According to r2SCAN+U, MnTaO₄ (P-1, no. 2) has an electric field gradient (EFG) Vzz at manganese nuclei of -3.05 ×10²¹ V/m², an asymmetry parameter η of the Mn EFG tensor of 0.41, a magnitude of CQ(Mn) of 24.3 MHz, a highest Mn NQR frequency of 7.08 MHz, an electric field gradient (EFG) Vzz at tantalum nuclei of 18.7 ×10²¹ V/m² and an asymmetry parameter η of the Ta EFG tensor of 0.47. According to r2SCAN, Ba₃(CN₂)₂ (Immm, no. 71) has an electric field gradient (EFG) Vzz at carbon nuclei of -3.24 ×10²¹ V/m², an asymmetry parameter η of the C EFG tensor of 0.08, an electric field gradient (EFG) Vzz at nitrogen nuclei of 1.61 ×10²¹ V/m², an asymmetry parameter η of the N EFG tensor of 0.93, a magnitude of CQ(N) of 0.796 MHz and a highest N NQR frequency of 0.781 MHz. At the r2SCAN+rVV10 level, Cs₂AlBS₄ (Fddd, no. 70) shows an electric field gradient (EFG) Vzz at cesium nuclei of 9.27 ×10²¹ V/m², an asymmetry parameter η of the Cs EFG tensor of 0.54, a magnitude of CQ(Cs) of 0.769 MHz, a highest Cs NQR frequency of 0.160 MHz, an electric field gradient (EFG) Vzz at aluminum nuclei of -1.03 ×10²¹ V/m² and an asymmetry parameter η of the Al EFG tensor of 0.00. At the r2SCAN+U level, Pb2MnAlO2(BO3)2 (P21/c) shows an electric field gradient (EFG) Vzz at lead nuclei of -23.7 ×10²¹ V/m², an asymmetry parameter η of the Pb EFG tensor of 0.95, an electric field gradient (EFG) Vzz at manganese nuclei of -1.82 ×10²¹ V/m², an asymmetry parameter η of the Mn EFG tensor of 0.24, a magnitude of CQ(Mn) of 14.6 MHz and a highest Mn NQR frequency of 4.32 MHz. According to r2SCAN, Ta₆MnIn (Pm-3, no. 200) has an electric field gradient (EFG) Vzz at tantalum nuclei of -16.3 ×10²¹ V/m², an asymmetry parameter η of the Ta EFG tensor of 0.64, a magnitude of CQ(Ta) of 1253 MHz, a highest Ta NQR frequency of 257 MHz, an electric field gradient (EFG) Vzz at manganese nuclei of 0.00 ×10²¹ V/m² and an electric field gradient (EFG) Vzz at indium nuclei of 0.00 ×10²¹ V/m². At the r2SCAN level, Sc2MgZrN (P4/mmm) shows an electric field gradient (EFG) Vzz at nitrogen nuclei of -0.66 ×10²¹ V/m², an asymmetry parameter η of the N EFG tensor of 0.00, a magnitude of CQ(N) of 0.328 MHz and a highest N NQR frequency of 0.246 MHz. According to r2SCAN, MgAg₈Ga₄ (C2/m, no. 12) has an electric field gradient (EFG) Vzz at magnesium nuclei of -0.22 ×10²¹ V/m², an asymmetry parameter η of the Mg EFG tensor of 0.30, a magnitude of CQ(Mg) of 1.05 MHz and a highest Mg NQR frequency of 0.308 MHz. According to r2SCAN, CdMnCr₄S₈ (F-43m, no. 216) has an electric field gradient (EFG) Vzz at cadmium nuclei of 0.00 ×10²¹ V/m², an electric field gradient (EFG) Vzz at manganese nuclei of 0.00 ×10²¹ V/m², an electric field gradient (EFG) Vzz at chromium nuclei of -1.08 ×10²¹ V/m², an asymmetry parameter η of the Cr EFG tensor of 0.00, a magnitude of CQ(Cr) of 3.92 MHz and a highest Cr NQR frequency of 1.96 MHz. According to r2SCAN+U, AgCo(SeO₄)₂ (C2/m, no. 12) has an electric field gradient (EFG) Vzz at silver nuclei of 12.9 ×10²¹ V/m², an asymmetry parameter η of the Ag EFG tensor of 0.28, an electric field gradient (EFG) Vzz at cobalt nuclei of -8.75 ×10²¹ V/m², an asymmetry parameter η of the Co EFG tensor of 0.19, a magnitude of CQ(Co) of 88.8 MHz and a highest Co NQR frequency of 19.0 MHz. According to r2SCAN, KBeH₃ (P2₁/c, no. 14) has an electric field gradient (EFG) Vzz at potassium nuclei of -1.03 ×10²¹ V/m², an asymmetry parameter η of the K EFG tensor of 0.50, a magnitude of CQ(K) of 1.50 MHz, a highest K NQR frequency of 0.780 MHz, an electric field gradient (EFG) Vzz at beryllium nuclei of 0.67 ×10²¹ V/m² and an asymmetry parameter η of the Be EFG tensor of 0.49. At the r2SCAN level, Rh₂ZrSi (Cmcm, no. 63) shows an electric field gradient (EFG) Vzz at silicon nuclei of 0.57 ×10²¹ V/m² and an asymmetry parameter η of the Si EFG tensor of 0.78. According to r2SCAN, RbReF₈ (P4/nmm, no. 129) has an electric field gradient (EFG) Vzz at rubidium nuclei of 3.26 ×10²¹ V/m², an asymmetry parameter η of the Rb EFG tensor of 0.00, a magnitude of CQ(Rb) of 10.5 MHz, a highest Rb NQR frequency of 5.26 MHz, an electric field gradient (EFG) Vzz at rhenium nuclei of 23.6 ×10²¹ V/m² and an asymmetry parameter η of the Re EFG tensor of 0.00. At the r2SCAN level, Ca2HfO4 (Pbam) shows an electric field gradient (EFG) Vzz at calcium nuclei of -2.88 ×10²¹ V/m², an asymmetry parameter η of the Ca EFG tensor of 0.71, a magnitude of CQ(Ca) of 2.84 MHz, a highest Ca NQR frequency of 0.575 MHz, an electric field gradient (EFG) Vzz at hafnium nuclei of 26.4 ×10²¹ V/m² and an asymmetry parameter η of the Hf EFG tensor of 0.77. At the r2SCAN+rVV10 level, RbUO₃I (P2₁/m, no. 11) shows an electric field gradient (EFG) Vzz at rubidium nuclei of 4.10 ×10²¹ V/m², an asymmetry parameter η of the Rb EFG tensor of 0.01, a magnitude of CQ(Rb) of 13.2 MHz, a highest Rb NQR frequency of 6.61 MHz, an electric field gradient (EFG) Vzz at uranium nuclei of 59.0 ×10²¹ V/m² and an asymmetry parameter η of the U EFG tensor of 0.77. At the r2SCAN level, NbNiAuAl (P4mm, no. 99) shows an electric field gradient (EFG) Vzz at niobium nuclei of 1.67 ×10²¹ V/m², an asymmetry parameter η of the Nb EFG tensor of 0.00, a magnitude of CQ(Nb) of 12.9 MHz, a highest Nb NQR frequency of 2.16 MHz, an electric field gradient (EFG) Vzz at nickel nuclei of 0.78 ×10²¹ V/m² and an asymmetry parameter η of the Ni EFG tensor of 0.00. At the r2SCAN level, Ti₂Co₆C (Fm-3m, no. 225) shows an electric field gradient (EFG) Vzz at titanium nuclei of 0.00 ×10²¹ V/m², an electric field gradient (EFG) Vzz at cobalt nuclei of -0.14 ×10²¹ V/m², an asymmetry parameter η of the Co EFG tensor of 0.00, a magnitude of CQ(Co) of 1.41 MHz, a highest Co NQR frequency of 0.302 MHz and an electric field gradient (EFG) Vzz at carbon nuclei of 0.00 ×10²¹ V/m².